Calculated properties

crystal; symmetry; system; method; remark; result
antimony(III) telluride (Sb2Te3); P-3m1, trigonal; -; r²SCAN+rVV10; -; "rms displacement along one axis at 0 K (Sb) 0.044 Å; rms displacement along one axis at 0 K (Te) 0.041 Å"
BaTi(PO4)2; C2/m; -; DFT-r2SCAN; -; volume 13.9 Å³/atom
HfAuGa; P-6m2, hexagonal; -; r²SCAN+SOC; The undoped crystal's own electrons and holes change the coefficient by 10 μV/K or more up to 10²¹ per cm³ at 300 K, up to 10²¹ at 600 K and up to 10²¹ at 900 K, and the second set's often at heavier doping and lower temperature too. Those values, of which some even have their sign reversed, hang on the overlap, and on giving electrons and holes the same relaxation time. HSE06 gives these bands no gap; "undoped Seebeck coefficient (a, 300 K) -5 μV/K; undoped Seebeck coefficient (a, 600 K) 0 μV/K; undoped Seebeck coefficient (a, 900 K) 8 μV/K; undoped Seebeck coefficient (c, 300 K) -49 μV/K; undoped Seebeck coefficient (c, 600 K) -70 μV/K; undoped Seebeck coefficient (c, 900 K) -80 μV/K"
calcium hafnate (CaHfO3); R-3, rhombohedral; at 300 kelvin; DFT-r2SCAN; -; "median free path (heat carriers) 80 nm; median speed (heat carriers) 2.9 km/s; median lifetime (heat carriers) 22 ps"
AlSiTe; R-3m, rhombohedral; -; r²SCAN+rVV10 and r²SCAN; -; "strongest infrared line 273 cm-1; strongest infrared line's intensity 383 km/mol; total infrared intensity 455 km/mol; highest polar longitudinal frequency 450 cm-1"
Li8TaNb7O24; R3, rhombohedral; mobile holes (h⁺); r²SCAN+SOC; -; "Seebeck coefficient at 600 K (doping 1e+18 per cm³) 859 μV/K; Seebeck coefficient at 600 K (doping 1e+19 per cm³) 661 μV/K; Seebeck coefficient at 600 K (doping 1e+20 per cm³) 463 μV/K; Seebeck coefficient at 600 K (doping 1e+21 per cm³) 272 μV/K"
Ba3Ge6O9N4; P3; -; DFT-r2SCAN; signs depend on the cell's orientation; "second-harmonic coefficient (d11) 0.62 pm/V; second-harmonic coefficient (d22) -0.52 pm/V; second-harmonic coefficient (d33) -0.49 pm/V; second-harmonic coefficient (d31) -0.22 pm/V"
AsPO4; Pnma, orthorhombic; negative charge carriers (e⁻); HSE06+SOC; -; "Seebeck coefficient at 300 K (doping 1e+18 per cm³) -649 μV/K; Seebeck coefficient at 300 K (doping 1e+19 per cm³) -451 μV/K; Seebeck coefficient at 300 K (doping 1e+20 per cm³) -254 μV/K; Seebeck coefficient at 300 K (doping 1e+21 per cm³) -78 μV/K"
IrAl4Ge; I41/amd, tetragonal; -; DFT-r2SCAN; -; phonon energy below which half of the resistivity at 77 K lies 13 meV
TlSr2YCu2O7; P4/mmm, tetragonal; -; DFT-r2SCAN; has imaginary modes; "most imaginary phonon frequency -109 cm-1; highest phonon frequency 687 cm-1; highest longitudinal phonon frequency at gamma 687 cm-1"
zirconium nitride chloride (ZrNCl); R-3m, rhombohedral; at 300 kelvin; r²SCAN+rVV10; -; "median speed (heat carriers along the worst direction) 1.7 km/s; median lifetime (heat carriers along the worst direction) 69 ps"
Bi6SiTe10; R-3m; -; r²SCAN+rVV10; -; "nearest neighbours (Si–Te) 2.96 Å; nearest neighbours (Bi–Te) 3.05 Å"
Na3Ca3AlP4; P63mc; -; DFT-r2SCAN; -; "largest Pockels coefficient 2.41 pm/V; largest n3r 41.4 pm/V; largest n3r over the permittivity along the field 2.82 pm/V"
klockmannite CuSe; P63/mmc; holes; r²SCAN+SOC; The undoped crystal's own electrons and holes change the coefficient by 10 μV/K or more up to 10²¹ per cm³ at 300 K, up to 10²¹ at 600 K and up to 10²¹ at 900 K, and the second set's often at heavier doping and lower temperature too. Those values hang on the overlap, and on giving electrons and holes the same relaxation time. r2SCAN can close a real gap; "Seebeck coefficient at 600 K (doping 1e+18 per cm³) 16 μV/K; Seebeck coefficient at 600 K (doping 1e+19 per cm³) 16 μV/K; Seebeck coefficient at 600 K (doping 1e+20 per cm³) 16 μV/K; Seebeck coefficient at 600 K (doping 1e+21 per cm³) 14 μV/K"
LaFe4Al8; I4/mmm, tetragonal; -; DFT-r2SCAN; -; "mean phonon frequency (La) 126 cm-1; mean phonon frequency (Fe) 205 cm-1; mean phonon frequency (Al) 264 cm-1"
Sr2FeAsO6; Fm-3m, cubic; at 600 kelvin; r²SCAN+U; -; "median free path (heat carriers) 2.5 nm; median speed (heat carriers) 3.7 km/s; median lifetime (heat carriers) 0.95 ps"